DFT results

Within ωB97M-V/C-PCM//B3LYP-D4 with no outer waters and a literature proton hydration energy, the reaction [Au(C2H8N2)(H2O)2]³⁺ ⇌ [Au(C2H8N2)(OH)(H2O)]²⁺ + H⁺ in aqueous solution (ligand, in any protonation state: ethylenediamine) (remark: the same calculation in ωB97M-V/SMD missed its lab check) is found to have a pKa at 25 °C of -19.1.
The band of the N-N stretch of NH2 bonded to Mo and N (mixed with the wag of NH2 bonded to Mo and N; one mode per cell) at the reacting site after the step N2H4 → NHNH2* + H* (N2H4 dissociates at a bond to H) on Mo(110) with a (2×1) half-layer of O in threefold hollows (1.1 nm² surface cell) was studied in r2SCAN+rVV10 (remark: such values missed their lab check in r2SCAN+rVV10; the product may have lower forms), where its harmonic wavenumber equals 1001 cm-1.
The band of the Ge-H stretch of GeH bonded to three Ge (2 modes per cell) at the reacting site after the step B2H6(g) → BH3* + BH3(g) (at two bonded surface atoms (bare Ge and bare Ge)) on otherwise H-terminated Ge(110) (1.4 nm² surface cell) was studied in rev-vdW-DF2 (remark: the product may have lower forms), where its harmonic wavenumber (intensity-weighted mean) equals 1952 cm-1.
Cd on Ga's site next to Fe on Ga's site in wurtzite GaN (P63mc) (charge 0, spin 2, about C1 symmetry, nucleus: Ga with 4 N at 1.93 to 1.95 Å, 3.23 Å from the atom with the most spin) was studied in DD-PBE0 on HSE06 geometries (remark: the isotropic part lacks core polarization), where its isotropic ⁶⁹Ga hyperfine coupling a equals 20.9 MHz and its axial ⁶⁹Ga hyperfine coupling b (A∥ = a + 2b) equals 1.94 MHz.